First-principles data

LDA on r2SCAN+rVV10 geometries gives an Si_Hf + V_O complex at the (100)-plane 180° domain wall in Pca2₁ orthorhombic HfO2 (reversed tetragonal distortion with in-register polar layers, q = 0, complex at (0, 0, 0) and (0.25, -0.25, 0.25) of the nonpolar parent cell, 3-coordinated O site, 51 Å² of wall per defect) (remark: not checked against measurements; the defect partly reverses its neighbours; the wall is held partway through a step, so it depends on the defects' spacing) an E_b to the domain wall (positive if attractive) of 0.701 eV.

r2SCAN + T-matrix and Boltzmann transport gives Li_i in diamond (carbon) (charge state q = 0, spin S = 1/2, defect density 1×10²⁰ cm⁻³) (remark: this method missed its lab check; leaves out scattering by the defect's spin or reorientation) a mean defect scattering rate of 4 THz phonons of 0.14 ns⁻¹, a mean defect scattering rate of 6 THz phonons of 0.77 ns⁻¹, a mean defect scattering rate of 8 THz phonons of 2.8 ns⁻¹, a mean defect scattering rate of 12 THz phonons of 24 ns⁻¹, a mean defect scattering rate of 16 THz phonons of 100 ns⁻¹ and a mean defect scattering rate of 24 THz phonons of 110 ns⁻¹.